Simulation summary

bare Ru(0001) slab, surface Ru atom (bonded to H and 9 Ru; level with the adsorbate-free surface's top heavy atom; one of 6 alike) beside reacted PH3 (split into P (on Ru) and 3 × H (on Ru)), coverage 0.99 × 10¹⁴ cm⁻²
functional: r²SCAN+rVV10
remark: other products may be lower
bond distance R(Ru–H): 1.92 Å
min. Ru-Ru bond distance: 2.59 Å
max. Ru-Ru bond distance: 2.72 Å

bare RuAl(110), surface Ru atom (bonded to H, 6 Al and 4 Ru, and to C of the adsorbate; 0.1 Å above the adsorbate-free surface's top heavy atom; one of 3 alike) beside reacted (benzene)(1,3-cyclohexadiene)ruthenium (split into C12H13Ru (on Al and Ru) and H (on Ru)), coverage 1.00 per nm²
functional: r²SCAN+rVV10
remark: other products may be lower
bond distance R(Ru–H): 1.81 Å
shortest Ru–Al bond length: 2.57 Å
largest bond length d(Ru–Al): 2.72 Å
min. Ru-Ru bond distance: 2.95 Å
max. Ru-Ru bond distance: 3.10 Å
Ru–C bond length to the adsorbate: 2.08 Å